Calculated properties

perovskite SrTiO3 with 4 Ba for Sr in 8 formula units, one quasi-random cell, (111) film at 0% biaxial strain, space group Cc | r²SCAN+rVV10 (remark: not checked against measurements; for one orientation of the dopants) | mean bond length of Sr 2.764 Å | shortest bond of Sr 2.676 Å | effective coordination number of Sr 11.8 | largest displacement of Sr from its ideal site 0.10 Å | mean bond length of Ba 2.814 Å | shortest bond of Ba 2.742 Å